Calculated properties

Ru2RhAl3 (Cmmm), on the lattice of Ru2NiAl3
functional: HISS
density of states within about 0.2 eV of the Fermi level: 0.234 states/eV per atom

La4Se3S (Pm-3m), on the lattice of Y4Se3S
functional: DFT (LDA)
remark: doubtful: the k-mesh, or the interpolation on it, may be too coarse
density of states within about 0.2 eV of the Fermi level: 0.377 states/eV per atom